Simulation summary

Sc2NiSe5 (space group P-3m1) by r2SCAN+rVV10 => magnetic moment per atom 0.00 Bohr magnetons per atom
WCu3 (space group P-3m1) by r2SCAN => magnetic moment per atom 0.00 Bohr magnetons per atom
Mn9Si7N16 (space group P-4) by r2SCAN => magnetic moment per atom 0.09 Bohr magnetons per atom
Ni3Ti2ZrAs (space group Pmm2) by r2SCAN (remark: the magnetic order is undecided) => magnetic moment per atom 0.13 Bohr magnetons per atom
FeTiB2O6 (space group R-3) by r2SCAN+U => magnetic moment per atom 0.60 Bohr magnetons per atom
HfYLaSe5 (space group Pmc21) by r2SCAN+rVV10 => magnetic moment per atom 0.00 Bohr magnetons per atom
Co3Nb5 (space group P4/mmm) by r2SCAN (remark: the magnetic order is undecided) => magnetic moment per atom 0.68 Bohr magnetons per atom
ZnReNb4Si9 (space group C2) by r2SCAN => magnetic moment per atom 0.00 Bohr magnetons per atom
PdIn (space group Pm-3m) by r2SCAN => magnetic moment per atom 0.00 Bohr magnetons per atom
SnRhRuFe (space group F-43m) by r2SCAN => magnetic moment per atom 1.17 Bohr magnetons per atom
ZrMoGa3 (space group C2/c) by PBEsol => magnetic moment per atom 0.00 Bohr magnetons per atom
YMn2Al2 (space group I4/mmm) by r2SCAN => magnetic moment per atom 0.00 Bohr magnetons per atom
GaCoCr2 (space group P4/mmm) by r2SCAN => magnetic moment per atom 0.00 Bohr magnetons per atom
AgCoAs (space group Pm) by r2SCAN+rVV10 => magnetic moment per atom 0.09 Bohr magnetons per atom
NiZnNa4O3 (space group P4/mmm) by r2SCAN (remark: the magnetic order is undecided) => magnetic moment per atom 0.00 Bohr magnetons per atom
MgNaSi3N5 (space group P21) by r2SCAN => magnetic moment per atom 0.00 Bohr magnetons per atom
SnLaSbO6 (space group Pna21) by r2SCAN+rVV10 => magnetic moment per atom 0.00 Bohr magnetons per atom
VRuO4 (space group I41md) by r2SCAN+U => magnetic moment per atom 0.18 Bohr magnetons per atom
SnRuSi2As5 (space group Pca21) by r2SCAN+rVV10 => magnetic moment per atom 0.00 Bohr magnetons per atom
CoPd2H2 (space group R-3m) by r2SCAN => magnetic moment per atom 0.00 Bohr magnetons per atom
AgCuTh2N2Te2 (space group P-4m2) by r2SCAN => magnetic moment per atom 0.00 Bohr magnetons per atom
La5Ti4N10 (space group I4/mmm) by r2SCAN => magnetic moment per atom 0.00 Bohr magnetons per atom
Au4PCl (space group P3) by r2SCAN+rVV10 => magnetic moment per atom 0.00 Bohr magnetons per atom
Rh2Si3Bi (space group P21/m) by r2SCAN => magnetic moment per atom 0.00 Bohr magnetons per atom
Zn3O2S (space group P21) by r2SCAN+rVV10 => magnetic moment per atom 0.00 Bohr magnetons per atom
HgMg2O3 (space group P-3m1) by r2SCAN+rVV10 => magnetic moment per atom 0.00 Bohr magnetons per atom
LaVMn2 (space group Cmcm) by r2SCAN => magnetic moment per atom 0.01 Bohr magnetons per atom
Ca2RhSi (space group Amm2) by r2SCAN => magnetic moment per atom 0.00 Bohr magnetons per atom
Sn2ZnV2 (space group C2/m) by r2SCAN => magnetic moment per atom 0.00 Bohr magnetons per atom
zinc-blende aluminum phosphide by r2SCAN => magnetic moment per atom 0.00 Bohr magnetons per atom
Ba2Sb2Te5 (space group P21) by HSEsol => magnetic moment per atom 0.00 Bohr magnetons per atom
Rh3Mn2O8H (space group R-3m) by r2SCAN (remark: the magnetic order is undecided) => magnetic moment per atom 0.00 Bohr magnetons per atom